Calculated properties

Within r²SCAN, CrZr$_2$Hf$_2$N$_5$ (Immm) (spins alternating (001) planes) is found to have a density of states within about 0.4 eV of the Fermi level of 0.319 states/eV per atom, a largest spin moment on one atom of 2.783 μB and an energy relative to the ferromagnetic start of 1.77 meV per Cr atom.